formula, symmetry, system, method, remark, result, experiment
Au2BrI, P42cm, -, HSE06+D3(BJ), doubtful: it relaxed to a cell whose proportions differ from the given one's by over 8%, calculated E_g^dir 2.623 eV; hole eff. mass (directional harmonic avg.) 0.502 m_e; G_VRH 6.50 GPa; Young's modulus (Voigt–Reuss–Hill average) 17.53 GPa; elastic stiffness c11 24.85 GPa; elastic stiffness c12 14.48 GPa, -
Y3InO, No. 221, -, SG4, -, Hill-averaged Poisson ratio 0.249; longitudinal sound velocity v_l (polycrystalline) 5.039 km/s; aggregate shear-wave velocity V_S 2.911 km/s; Debye temperature (elastic) 348.2 K, -
Sn3H12GaN, R3m, -, rVV10, -, cell volume per atom 14.4 Å³ per atom, -
cubic CaSiO3 perovskite, Pm-3m, -, r2SCAN meta-GGA, -, unit-cell parameter a 3.571 angstrom; crystal density 4.236 g/cm^3; average nearest-neighbor distance 1.933 angstrom; shortest O–neighbor distance in the first coordination shell 1.785 angstrom; longest O–X distance (X = first-shell neighbor) 1.785 angstrom, "density 4.23 g/cm³ (perovskite, 298 K)"
MgTiCuZn, No. 216, at 15 GPa, DFT (PBEsol), without LO-TO splitting, top zone-centre optical mode 345 1/cm, -
Fr4SeS5, Cm, -, r2SCAN meta-GGA, -, "crystal density 5.019 g/cm^3; average nearest-neighbor distance 2.723 angstrom; unit-cell parameter a 11.45 angstrom; cell length b 7.841 angstrom; unit cell dimension c 8.337 angstrom; ∠(a, c) of the conventional cell 90.68 degrees", -
Sr2CdPSb, No. 36, -, PET-OMat-S (machine-learned potential), -, bulk modulus B_0 33 GPa, -
PbHg2MgTe4, No. 82, -, DFT (PBEsol), -, lowest optical phonon frequency at Γ (imaginary shown as negative) 19.11 1/cm; direction-averaged optical dielectric constant 10.22; directionally averaged long-wavelength refractive index 3.197, -
GaAl5P3Sb3, No. 25, -, SCAN0, -, calculated E_g^dir 1.611 eV, -
In2Sb2TeSe5, Pm, -, HSE06+D3(BJ), -, cell volume per atom 25.8 Å³ per atom, -
Sn3Pt2S8Se2, No. 156, -1.5% uniaxial strain along [11-20], r2SCAN+D3(BJ), -, cell volume per atom 21.7 Å³ per atom, -
β-Sn, -, -, HSE06 hybrid DFT, without LO-TO splitting, top zone-centre optical mode 127 1/cm, "highest zone-centre phonon 126.6 cm⁻¹ (β-Sn, Γ5 mode, zero-pressure value of fit to pressure data, Raman spectroscopy)"
Ga2SSe2, No. 8, -, PET-OMAD-S (machine-learned potential), -, G_VRH 17.95 GPa; Young's modulus (Voigt–Reuss–Hill average) 45.09 GPa; Hill-averaged Poisson ratio 0.256; longitudinal sound velocity v_l (polycrystalline) 3.416 km/s; aggregate shear-wave velocity V_S 1.957 km/s; Debye temperature (elastic) 226.5 K, -
Li2Na2SeTe, P4mm, -, PBEsol+SOC, -, cell volume per atom 23.5 Å³ per atom, -
W2Rh, No. 227, -, HSE06 hybrid DFT, -, cell volume per atom 15.9 Å³ per atom, -
InVO2, R-3m, +3% shear strain between [0001] and [1-100], r2SCAN meta-GGA, -, calculated energy gap 0.00 eV, -